First-principles data

Task: estimate the HSE06 result for tetragonal HgAg2SiO4 (I-42m).
Answer: E_form -1.13 eV/atom

Q: What does HSE06 give for AgCuCdSiSe4 (I-4) (+1.2% uniaxial strain along [110])?
A: The volume per atom is 24.3 Å³ per atom.

Q: What does r2SCAN give for B27 titanium monosilicide ((001) biaxial strain, ε∥ = +1%, ε⊥ = 0)?
A: The softest optical mode frequency at q = 0 (negative if unstable) is 172.3 cm^-1.

Q: What does r2SCAN give for orthorhombic ZnBeSeTe (Pmm2) (+2.4% axial strain in the [001] direction)?
A: The average κL at room temperature is 17.29 W/(m·K) and the average κL at room temperature (isotopically pure) is 18.62 W/(m·K).

Q: What does PET-OMat-S (machine-learned potential) give for Mo3Pt2Cu3 (P-4m2) (remark: without LO-TO splitting)?
A: The highest Γ-point phonon frequency is 212 cm^-1.

Task: estimate the MS-PBEl result for monoclinic Nb3SeS8 (C2/m).
Answer: density of states N(E) averaged over approximately EF ± 0.4 eV 0.532 states/eV per atom

Q: What does r2SCAN give for tetragonal GaAgZr (I4mm)?
A: The density of states N(E) averaged over approximately EF ± 0.2 eV is 0.373 states/eV per atom, the average Fermi velocity is 5.551 10⁵ m/s, the free-carrier plasma energy averaged over all directions is 4.334 eV, the Drude ħω_p (ab-plane component) is 4.636 eV, the Drude plasma frequency for light polarized along c is 3.655 eV and the orientation-averaged ρλ product is 16.38 10⁻¹⁶ Ω m².

Q: What does r2SCAN give for rhombohedral BiAlMg2O6 (R3)?
A: The softest optical mode frequency at q = 0 (negative if unstable) is 200.0 cm^-1, the orientationally averaged electronic relative permittivity εr,∞ is 4.239, the n_avg (long-wavelength limit, mean over directions) is 2.059 and the birefringence (ne − no) is 0.022.

Q: What does SevenNet-0 (machine-learned potential) give for Sr2ZnCdO2Se2 (Cm)?
A: The volume per atom is 23.1 Å³ per atom.

Q: What does BEEF-vdW give for tetragonal WTa2B2 (P4/mbm)?
A: The volume per atom is 12.3 Å³ per atom.

Task: estimate the PET-OMAD-S (machine-learned potential) result for rhombohedral AlGaSe3 (R32).
Answer: E_form -0.59 eV/atom

Task: estimate the PBEsol result for monoclinic Cd3ZnMg2Se2Te4 (C2).
Answer: K0 44 GPa